formula; symmetry; system; method; result
W3Te4Se2; P-6m2, No. 187; -; r2SCAN and r2SCAN+rVV10; static dielectric constant 14
Cr2UO6; P-31m, No. 162; -; r2SCAN+U and HSE06; "electronic permittivity 5.87; ionic permittivity 8.94; refractive index 2.42; birefringence 0.069; reflectance below the gap 0.173; electronic polarisability 14.8 Å³ per formula unit"
SnO; Pmn2_1, No. 31; temp. 300 K; r2SCAN+rVV10; "frequency below which heat is carried (50%) 36 cm-1; frequency below which heat is carried (90%) 91 cm-1"
cubic antiperovskite Ca3GeO; Pm-3m; holes; HSE06 with spin–orbit coupling; "Seebeck coefficient at 600 K (doping 1e+18 per cm³) 398 μV/K; Seebeck coefficient at 600 K (doping 1e+19 per cm³) 248 μV/K; Seebeck coefficient at 600 K (doping 1e+20 per cm³) 115 μV/K"
Ti2Pd3; Cmcm; at 300 K; r2SCAN; "median free path (heat carriers) 7.0 nm; median speed (heat carriers) 1.9 km/s; median lifetime (heat carriers) 3.8 ps"
Ag2HgGeSeS3; Cm; -; r2SCAN; "mean on site force constant (Ag) 47 N/m; mean on site force constant (Hg) 58 N/m; mean on site force constant (Ge) 220 N/m; mean on site force constant (Se) 117 N/m; mean on site force constant (S) 128 N/m"
MgB4; Pnma, No. 62; electron carriers; HSE06 with spin–orbit coupling; "highest power factor over relaxation time (300 K) 20 ×10¹⁰ W/(m K² s); highest power factor over relaxation time (600 K) 47 ×10¹⁰ W/(m K² s); highest power factor over relaxation time (900 K) 71 ×10¹⁰ W/(m K² s)"
ordered CaZr0.5Ti0.5GeO5; P-1, No. 2; temp. 300 K; r2SCAN; "lattice thermal conductivity 3.2 W/(m K); isotopically pure lattice thermal conductivity 3.2 W/(m K); lattice thermal conductivity in 100 nm grains 2.7 W/(m K); lattice thermal diffusivity 1.3 mm²/s; isochoric heat capacity 2.47 MJ/(m³ K); heat capacity weighted anharmonic linewidth percent of frequency 3.2"